Calculated properties

compound  functional  Al-Cl distance in the transition state (breaking bond) [Å]  magnitude of the transition state's imaginary frequency (rigid slab) [cm-1]  net Bader charge on the adsorbate in the transition state [e]  zero-point correction to the forward barrier [eV]
Cl atom transfer from adsorbed AlH(CH3)2Cl to the Al-terminated NiAl(100) surface, leaving AlH(CH3)2*  rev-vdW-DF2  3.24  46  -1.24  0.02